Simulation summary

Task: estimate the PBEsol result for a neutral vacancy on the indium sublattice (V_{In}) in Ca3AuIn3Ge2 in P31m, #157 (27 atoms per supercell).
Answer: electronic DOS in a window of about ±0.4 eV centered on the Fermi energy 0.293 states/eV per atom

Q: What does SOGGA11 give for BaMnPF in P4/nmm, #129?
A: The electronic DOS in a window of about ±0.4 eV centered on the Fermi energy is 0.622 states/eV per atom, the degree of spin polarisation around EF is -53.00 % and the maximum local spin moment is 1.221 μB.

Task: estimate the rev-vdW-DF2 result for a substitutional arsenic impurity at the sulfur site (As_{S}) (site 2 of 5) in ordered NbWS2.5Se1.5 in Pm, #6 (substituted fraction x = 1/10).
Answer: electronic DOS in a window of about ±0.4 eV centered on the Fermi energy 0.529 states/eV per atom

Task: estimate the PBEsol result for a neutral vacancy on the palladium sublattice (V_{Pd}) (next to 2 Au, 8 Pd and 2 Zn) in Pd6AuZn in P4/mmm, #123 (32 atoms per supercell).
Answer: electronic DOS in a window of about ±0.4 eV centered on the Fermi energy 0.934 states/eV per atom

Task: estimate the r2SCAN result for a substitutional germanium impurity at the gallium site (Ge_{Ga}) in ordered In0.75Ga0.25P0.5Sb0.5 in R3m, #160 (substituted fraction x = 1/4).
Answer: electronic DOS in a window of about ±0.4 eV centered on the Fermi energy 0.124 states/eV per atom

Q: What does PBEsol give for a neutral vacancy on the palladium sublattice (V_{Pd}) (site 3 of 3) in Sr2Pd4GeAs3 in P-4m2, #115 (30 atoms per supercell)?
A: The electronic DOS in a window of about ±0.4 eV centered on the Fermi energy is 0.513 states/eV per atom.

Task: estimate the r2SCAN+SOC result for ordered In0.75Ga0.25Sb in C2, #5.
Answer: electronic DOS in a window of about ±0.4 eV centered on the Fermi energy 0.397 states/eV per atom

Q: What does HSE12 give for a substitutional zinc impurity at the indium site (Zn_{In}) in La6In2CO in Fm-3m, #225 (substituted fraction x = 1/8)?
A: The electronic DOS in a window of about ±0.4 eV centered on the Fermi energy is 0.399 states/eV per atom.

Task: estimate the r2SCAN+SOC result for a substitutional zirconium impurity at the titanium site (Zr_{Ti}) in TiTaGe in P31m, #157 (substituted fraction x = 1/9).
Answer: electronic DOS in a window of about ±0.4 eV centered on the Fermi energy 0.698 states/eV per atom

Q: What does MS-B86bl give for Mn2CrGeS6 in R3, #146?
A: The electronic DOS in a window of about ±0.4 eV centered on the Fermi energy is 0.292 states/eV per atom, the degree of spin polarisation around EF is 52.59 % and the maximum local spin moment is 3.852 μB.

Task: estimate the HSE06 result for a substitutional nickel impurity at the silver site (Ni_{Ag}) in L12 Ag3In (dopant: Ni, 16.7%).
Answer: electronic DOS in a window of about ±0.4 eV centered on the Fermi energy 0.291 states/eV per atom

Q: What does r2SCAN+SOC give for N substituting for Te (site 2 of 2) in ScTe in P63/mmc (1 in 16)?
A: The electronic DOS in a window of about ±0.4 eV centered on the Fermi energy is 0.627 states/eV per atom.

Task: estimate the PBEsol result for a substitutional cadmium impurity at the indium site (Cd_{In}) in CoNi2InSb in P-6m2, #187 (substituted fraction x = 1/6).
Answer: electronic DOS in a window of about ±0.4 eV centered on the Fermi energy 0.840 states/eV per atom

Task: estimate the HSE06 result for a neutral vacancy on the indium sublattice (V_{In}) (9-fold site) in Ca3In4Ge2 in P31m, #157 (27 atoms per supercell).
Answer: electronic DOS in a window of about ±0.4 eV centered on the Fermi energy 0.293 states/eV per atom

Task: estimate the r2SCAN result for a substitutional bromine impurity at the tellurium site (Br_{Te}) in ordered PtSe1.5Te0.5 in Pm, #6 (substituted fraction x = 1/4).
Answer: electronic DOS in a window of about ±0.4 eV centered on the Fermi energy 0.327 states/eV per atom

Task: estimate the HSE12s result for BaSrCaLaTe4 in P2/m, #10.
Answer: electronic DOS in a window of about ±0.4 eV centered on the Fermi energy 0.290 states/eV per atom, shear modulus (VRH average) 23.19 GPa, E_VRH 58.34 GPa, Poisson's ratio νH in the Hill approximation 0.258, longitudinal sound velocity vl (polycrystalline) 3.688 km/s and polycrystalline transverse sound velocity 2.107 km/s

Task: estimate the PBEsol result for Ca2IrPtSn4 in Amm2.
Answer: electronic DOS in a window of about ±0.4 eV centered on the Fermi energy 0.350 states/eV per atom, shear modulus (VRH average) 37.61 GPa, E_VRH 97.27 GPa, highest Gamma-point phonon wavenumber of the calculated cell 197.8 1/cm, Poisson's ratio νH in the Hill approximation 0.293 and longitudinal sound velocity vl (polycrystalline) 3.812 km/s

Q: What does PBEsol+D3(BJ) give for Mg9In2Sn in P4/mmm, #123?
A: The electronic DOS in a window of about ±0.4 eV centered on the Fermi energy is 0.402 states/eV per atom.

Task: estimate the LDA result for Ag substituting for V in C15 TaV2 in Fd-3m (1 in 16).
Answer: electronic DOS in a window of about ±0.4 eV centered on the Fermi energy 0.918 states/eV per atom

Task: estimate the r2SCAN+D3(BJ)-ATM result for a substitutional scandium impurity at the calcium site (Sc_{Ca}) in BaCaLa2Rh in P2/m, #10 (substituted fraction x = 1/6).
Answer: electronic DOS in a window of about ±0.4 eV centered on the Fermi energy 1.000 states/eV per atom

Task: estimate the HSE06 result for a substitutional zirconium impurity at the calcium site (Zr_{Ca}) (next to 4 Ag and 4 Zn) in Ca3Ag2Zn in P4/mmm, #123 (substituted fraction x = 1/12).
Answer: electronic DOS in a window of about ±0.4 eV centered on the Fermi energy 0.533 states/eV per atom

Q: What does HSE06 give for ordered LaCuGe0.5Sn0.5 in P-6m2, #187?
A: The electronic DOS in a window of about ±0.4 eV centered on the Fermi energy is 0.283 states/eV per atom.

Q: What does r2SCAN+SOC give for a neutral vacancy on the palladium sublattice (V_{Pd}) (site 2 of 5) in MgZr3Pd12 in P4/mmm, #123 (32 atoms per supercell)?
A: The electronic DOS in a window of about ±0.4 eV centered on the Fermi energy is 0.335 states/eV per atom.

Q: What does HSE06 give for ordered Zn0.5Cd0.5WSe4 in P2, #3?
A: The electronic DOS in a window of about ±0.4 eV centered on the Fermi energy is 0.211 states/eV per atom.

Task: estimate the rMS-RPBEl result for LaRuPd2Al4 in R-3m, #166.
Answer: electronic DOS in a window of about ±0.4 eV centered on the Fermi energy 0.410 states/eV per atom

Q: What does AM05 give for Mg5Sc3 in Cmmm, #65?
A: The electronic DOS in a window of about ±0.4 eV centered on the Fermi energy is 0.897 states/eV per atom.

Task: estimate the r2SCAN result for a neutral In interstitial in Sc6InS4 in P21/m (44-atom cell).
Answer: electronic DOS in a window of about ±0.4 eV centered on the Fermi energy 0.555 states/eV per atom

Task: estimate the r2SCAN result for YNiZn4 in P-6m2, #187.
Answer: electronic DOS in a window of about ±0.4 eV centered on the Fermi energy 0.512 states/eV per atom

Task: estimate the r2SCAN result for Yb2MnS4 in I41/amd, #141 (remark: 4f moments left out).
Answer: electronic DOS in a window of about ±0.4 eV centered on the Fermi energy 0.001 states/eV per atom and maximum local spin moment 4.368 μB

Task: estimate the LDA result for a neutral vacancy on the tellurium sublattice (V_{Te}) (site 4 of 7) in ordered Zr0.75Ti0.25Se0.25Te1.75 in P3m1, #156 (36 atoms per supercell).
Answer: electronic DOS in a window of about ±0.4 eV centered on the Fermi energy 0.537 states/eV per atom

Task: estimate the HSE12 result for Zr4NbN5 in R-3m.
Answer: electronic DOS in a window of about ±0.4 eV centered on the Fermi energy 0.268 states/eV per atom

Q: What does OFR2 give for a neutral vacancy on the indium sublattice (V_{In}) (4-fold site) in In2AlN2As in P3m1, #156 (24 atoms per supercell)?
A: The electronic DOS in a window of about ±0.4 eV centered on the Fermi energy is 0.384 states/eV per atom.